DFT results

formula & space group & case & functional & remark & result \\
\hline
TeSe2 & C2 & neutral Li interstitial, 24-atom cell & r2SCAN+rVV10 & - & theoretical energy gap between occupied and unoccupied states 0.000 eV \\
HfNb2WN2 & P4mm & neutral Nb vacancy (site 1 of 2), 24-atom cell, from the pure elements & DFT-r2SCAN & - & E$_f$ 2.4 eV \\
AlCdAgTe$_3$ & Cm, #8 & (010) surface, 11.1 Å thick & DFT-HSE06 & - & EA 3.4 eV \\
AlPt$_6$Y$_2$ & - & (001)-oriented slab, slab thickness of about 12 Å, indexed in the ordered cell, Pt atoms nearest the surface replaced with Pd & DFT-HSE06 & - & WF 4.2 eV \\
Zn$_3$CoTi$_4$ & P4/mmm, #123 & (110) surface, 4.3 Å thick & DFT-PBEsol & - & theoretical band gap 0.0 eV \\
NiCo$_3$SiGe & Pmn2$_1$, #31 & (100) surface, 7.4 Å thick & DFT-r2SCAN & doubtful & WF 4.8 eV \\
AgAuZr$_6$ & I4/mmm, #139 & (100) surface, 11.2 Å thick & DFT-r2SCAN & - & WF 3.9 eV \\
W$_2$Nb$_2$CN$_3$ & P3m1, #156 & - & r2SCAN+SOC & - & DOS near E$_F$ (about ±0.4 eV) 0.254 states/eV per atom \\
Ga$_2$Cu$_2$MgSr & P$\bar{3}$m1, #164 & (11$\bar{2}$0) surface, 8.5 Å thick & DFT-PBEsol & - & WF 3.7 eV \\
Sc$_4$CS$_3$ & I4/mmm, #139 & (100) surface, 12.6 Å thick & DFT-PBEsol & - & DOS near E$_F$ (about ±0.2 eV) 0.422 states/eV per atom \\
Zn$_5$Cd$_3$O$_8$ & P3m1, #156 & - & DFT-PBEsol & - & theoretical energy gap between occupied and unoccupied states 0.000 eV \\
Ni$_4$Pt & I4/m, #87 & neutral vacancy on the Pt sublattice, in the nickel-rich limit, using a cell of 30 atoms & DFT-PBEsol & - & E$_f$ 1.9 eV \\